First-principles data

HSE06 ΔSCF on r²SCAN+rVV10 geometries predicts that a surface O atom (bonded to H and Si, and to Si of the adsorbate; donating an H bond to O; 0.1 Å below the adsorbate-free surface's top heavy atom) beside intact adsorbed SiF2 on amorphous SiO2 with 4.1 OH per nm² (coverage 0.69 per nm²) (remark: its lab check passed, but had no case like this; one small patch, and a learned potential made the glass; the surface is metastable, as it has a lower form; at best metastable, as a reacted form is lower) has an E_B(O 1s) (adsorbate-free surface E_vac = 0, calibrated to one experimental line) of 538.85 eV and an O 1s chemical shift referenced to the substrate's own O 1s line of 0.68 eV. PBEsol ΔSCF on r²SCAN+rVV10 geometries gives an O atom (in CH3O3S; bonded to S; accepting an H bond from O) of the adsorbed product of the step OH* + MeSO3H → O3SMe* + H2O on OH-terminated m-HfO2(-111) (terminal OH: 2.3 nm⁻², bridging OH: 2.3 nm⁻²) (adsorption density 0.76 nm⁻²) (remark: its lab check passed, but had no case like this; the product may have lower forms) an E_B(O 1s) (adsorbate-free surface E_vac = 0, calibrated to one experimental line) of 537.31 eV and an O 1s chemical shift referenced to the substrate's own O 1s line of 1.96 eV. PBEsol ΔSCF on r²SCAN+rVV10 geometries gives a surface O atom (bonded to 3 Al, and to Cl of the adsorbate; 0.1 Å below the adsorbate-free surface's top heavy atom) beside reacted Cl2 (split into Cl (on O) and Cl (on Al)) on bare, unpassivated (0001) surface of the α polymorph of Al2O3 (adsorption density 0.73 nm⁻²) (remark: its lab check passed, but had no case like this; other products may be lower; less sure, as electrons probably drifted into a level that the hole pulls down) an E_B(O 1s) (adsorbate-free surface E_vac = 0, calibrated to one experimental line) of 538.22 eV and an O 1s chemical shift referenced to the substrate's own O 1s line of 2.75 eV.